Computed values

## KTaH2Cl8 (space group P-1, #2)
r2SCAN+rVV10 results
spin-orbit-corrected cohesive energy E_coh: 3.41 eV per atom

## La2PdCu (space group P21/m)
r²SCAN results
free-carrier plasma frequency: 3.83 eV
Fermi velocity vF (rms): 3.90 ×10⁵ m/s
ρλ: 14.1 ×10⁻¹⁶ Ω m²
min. plasma freq.: 3.56 eV
ħω_p (max): 4.23 eV
best-axis ρλ: 11.1 ×10⁻¹⁶ Ω m²

## Ba2ZnFeO6 (space group Fm-3m, #225)
r2SCAN+U results
wavelength of the dip in R(λ): 460 nm
reflectance at the dip: 18 %

## MnFeRuGe (space group F-43m, #216)
r²SCAN results
volume-normalized absorption cross section of a small nanosphere in water (400–700 nm): 10 μm²/μm³
volume-normalized absorption cross section of a small nanosphere in water (700–1350 nm): 5.1 μm²/μm³

## YMg4 (space group I4/m, #87)
r²SCAN results
volume-normalized absorption cross section of a small nanosphere in water (400–700 nm): 16 μm²/μm³
volume-normalized absorption cross section of a small nanosphere in water (700–1350 nm): 4.4 μm²/μm³

## indium(III) sulfide (space group Cmc21, #36)
r2SCAN+rVV10 results
intralayer electron effective mass: 0.19 m_0
electron density-of-states effective mass: 0.18 m_0
conduction-band effective DOS at 300 K: 2e+18 cm^-3
energy separation to the next conduction band: 1.10 eV
hole mass: 0.96 m_0
hole effective mass parallel to the layers: 1.6 m_0

## Pd3Ag3Au2 (space group Immm, #71)
r²SCAN results
palladium 4d density of states at the Fermi energy per eV per palladium atom: 0.31
silver 4d density of states at the Fermi energy per eV per silver atom: 0.049
gold 5d density of states at the Fermi energy per eV per gold atom: 0.073

## CaCd2TeO6 (space group P21/c, #14)
r²SCAN results
me* (13° from a*): 0.31 m_0
effective electron mass m*e (⊥ to that direction): 0.30 m_0

## Ca3RhN3 (space group Cmcm)
r²SCAN results
minimum Rh–N interatomic distance: 1.90 angstrom
minimum Ca–N interatomic distance: 2.35 angstrom

## Fr2NpO4 (space group I4/mmm)
r2SCAN+U results
minimum Np–O interatomic distance: 1.89 angstrom
minimum Fr–O interatomic distance: 3.15 angstrom

## MgNb2Rh3Sb3 (space group Cc, #9)
r²SCAN results
Sb 5p orbital occupancy per atom: 3.7
occupied Sb 5p band center relative to the valence band maximum: -3.40 eV

## TlCo2PaO6 (space group Cmcm, #63)
r2SCAN+U results
energy separation to the next valence band of the same spin: 0.00 eV